Simulation summary

Task: estimate the the relaxation of a second structure type (r²SCAN) result for CdSnSb2 in I-42d (type: NaFeO2).
Answer: ΔV/V0 (original phase → α-NaFeO2 type) -20.5 % and DFT energy gap shift ΔEg (initial phase → α-NaFeO2-type polymorph) 0.00 eV

Q: What does a second structure type give for InSn2Sb in I-42d (type: NaFeO2)?
A: The ΔV/V0 (original phase → α-NaFeO2 type) is -21.0 % and the DFT energy gap shift ΔEg (initial phase → α-NaFeO2-type polymorph) is 0.00 eV.